Computed values

LiZrPd2 in P63/mmc
functional: vdW-DF-cx
volume: 16.4 Å³ per atom

PtRbO₆I in P3̄1m, #162
functional: SevenNet-0 (machine-learned potential)
volume: 17.7 Å³ per atom

Ti-Mo-Zn compound Ti₃MoZn₂ in Cmmm, #65
functional: SevenNet-l3i5 (machine-learned potential)
volume: 15.8 Å³ per atom

CH4 in I-43m, at 0.5 GPa
functional: DFT-LDA
remark: doubtful: the pseudopotential, basis or grid may have caused an error
volume: 7.1 Å³ per atom

Ti3MoAlCo in Amm2
functional: PET-OMat-S (machine-learned potential)
volume: 15.1 Å³ per atom

Na₄UO₅ (sodium uranium oxide) in I4/m, #87, +1.5% strain applied along the [001] axis
functional: GGA-PBEsol
volume: 13.1 Å³ per atom

Rb2TiBrCl5 in I4mm, +0.75% uniaxial strain along [110]
functional: r²SCAN
volume: 28.6 Å³ per atom

Tl₃MnCl₅ (thallium manganese chloride) in I4/mcm, #140
functional: GGA-PBEsol
volume: 27.2 Å³ per atom